DFT results

free-standing brookite TiO₂(100) slab with 6 cation layers, indices for (a, b, c) = (9.2, 5.4, 5.1) Å, 1 HCl(ads) per 28 Å² on each side
functional: r2SCAN+rVV10
remark: not checked against measurements
mean bond length of Cl bound to 1 cation (at the surface): 2.32 Å
mean Bader charge of Cl bound to 1 cation (at the surface): -0.60 e
mean bond length of O bound to 2 cations (at the surface): 1.81 Å
mean Bader charge of O bound to 2 cations (at the surface): -1.02 e
mean bond length of O bound to 3 cations (at the surface): 1.95 Å
mean Bader charge of O bound to 3 cations (at the surface): -1.16 e

slab model of the monoclinic Hf₀.₅Zr₀.₅O₂ (100) surface (P21/c, free-standing, 6 cation layers), alternating Hf and Zr planes, 2 HCl adsorbed per 27 Å² cell on each surface
functional: r2SCAN+rVV10
remark: not checked against measurements
mean bond length of Cl bound to 1 cation (at the surface): 2.40 Å
mean Bader charge of Cl bound to 1 cation (at the surface): -0.63 e
mean bond length of O bound to 4 cations (at the surface): 2.18 Å
mean Bader charge of O bound to 4 cations (at the surface): -1.34 e
mean bond length of OH bound to 2 cations (at the surface): 2.15 Å
mean Bader charge of OH bound to 2 cations (at the surface): -0.67 e